1. MgNiIrIn (F-43m): DFT-r2SCAN distance between the nearest magnesium and iridium atoms 2.71 Å, distance between the nearest magnesium and nickel atoms 2.71 Å, distance between the nearest nickel and indium atoms 2.71 Å
2. elpasolite Cs2NaLaF6 (Fm-3m): r2SCAN shifted to the HSE06 gap RI (long-wavelength limit) 1.50, ion-clamped dielectric constant 2.26, refractive index at a wavelength of 589 nm 1.51, reciprocal dispersive power 83, direct absorption edge (α = 1 μm⁻¹) 9.17 eV, calculated optical absorption onset relative to E$_g$ 0.39 eV